{"formula": "MgCO3·3H2O", "sg": "P21/c, monoclinic", "xc": "r2SCAN+rVV10 shifted to the HSE06 gap", "direct absorption edge (α = 1 μm⁻¹) [eV]": 7.95, "calculated absorption threshold measured from the band-gap energy [eV]": 0.84, "direct absorption edge (α = 10 μm⁻¹) [eV]": 8.57, "direct optical absorption coefficient α at λ = 589 nm [per μm]": 0.00, "maximum theoretical PV efficiency for a 0.5-micrometer-thick absorber (direct absorption only) [%]": 0.0}
{"formula": "ZrTiMoCu", "sg": "F-43m, cubic", "xc": "r2SCAN meta-GGA", "reflectance (λ = 450 nm) [%]": 55, "reflectance (λ = 550 nm) [%]": 56, "reflectance (λ = 633 nm) [%]": 61, "reflectance (λ = 650 nm) [%]": 62}
{"formula": "AgInZrSe3", "sg": "P21/m, monoclinic", "xc": "r2SCAN+rVV10", "mean atoms-in-molecules (AIM) charge on Ag [e]": 0.17, "mean atoms-in-molecules (AIM) charge on In [e]": 0.69, "mean atoms-in-molecules (AIM) charge on Zr [e]": 2.00, "mean atoms-in-molecules (AIM) charge on Se [e]": -0.95}
{"formula": "Na5CuO2Se", "sg": "P4/mmm, tetragonal", "xc": "r2SCAN meta-GGA", "in-plane (ab) hole effective mass [m0]": 7.5, "hole effective mass along c [m0]": 2.9}
{"formula": "Ti5Co4In", "sg": "P4/mmm, tetragonal", "xc": "r2SCAN meta-GGA", "DOS at the Fermi level [per eV per atom]": 0.56}
{"formula": "Sr3Fe2RhO9", "sg": "P-3m1", "xc": "r2SCAN+U", "largest spin magnetic moment in an atom-centered sphere [μB]": 3.79}
{"formula": "CaCo2BP", "sg": "I4mm, tetragonal", "xc": "r2SCAN meta-GGA", "DOS at the Fermi level [per eV per atom]": 0.31}
{"formula": "ZrHI3", "sg": "Ima2, orthorhombic", "xc": "r2SCAN+rVV10", "average atomic basin volume of zirconium from Bader analysis [Å^3]": 14.1, "average atomic basin volume of hydrogen from Bader analysis [Å^3]": 7.7, "average atomic basin volume of iodine from Bader analysis [Å^3]": 50.4}
{"formula": "LaPdSbO6", "sg": "P312, trigonal", "xc": "r2SCAN shifted to the HSE06 gap", "direct absorption edge (α = 1 μm⁻¹) [eV]": 3.70, "calculated absorption threshold measured from the band-gap energy [eV]": 0.15, "direct absorption edge (α = 10 μm⁻¹) [eV]": 3.96, "direct optical absorption coefficient α at λ = 589 nm [per μm]": 0.00, "maximum theoretical PV efficiency for a 0.5-micrometer-thick absorber (direct absorption only) [%]": 0.7}
{"formula": "BaRhRuO6", "sg": "P312", "xc": "r2SCAN shifted to the HSE06 gap", "refractive index perpendicular to the c axis at 589 nm": 1.52, "nc(589 nm)": 1.91}
{"formula": "YbCuBi", "sg": "P63mc, hexagonal", "xc": "r2SCAN meta-GGA", "mean atoms-in-molecules (AIM) charge on Yb [e]": 1.33, "mean atoms-in-molecules (AIM) charge on Cu [e]": -0.34, "mean atoms-in-molecules (AIM) charge on Bi [e]": -0.99}
{"formula": "Ba3AcIr2O9", "sg": "P63/mmc, hexagonal", "xc": "r2SCAN meta-GGA", "(ρλ)_max (worst transport axis) [×10⁻¹⁶ Ω m²]": 103, "transport spin polarization [%]": -96}